HSE06 hybrid DFT run on InGaZnO4 in P2/m, Ga on Zn's site next to interstitial O, Ga and Zn ordered in rows, charge 0, spin 1/2, about C1 symmetry, nucleus: O with 2 Ga at 1.82 to 1.88 Å and 1 Zn at 2.05 Å, 2.42 Å from the atom with the most spin (remark: this charge is never the stable one) finished: ¹⁷O hyperfine coupling (Axx + Ayy + Azz)/3 = -23.4 MHz, axial component of the ¹⁷O hyperfine tensor, (A∥ − A_iso)/2 = -5.73 MHz, e²qQ/h for ¹⁷O = 4.14 MHz, electric field gradient asymmetry parameter = 0.11, site spin magnetisation (Voronoi-cell integration) = 0.032 electrons, l = 0 projected spin population in the atom's PAW sphere = 0.003 electrons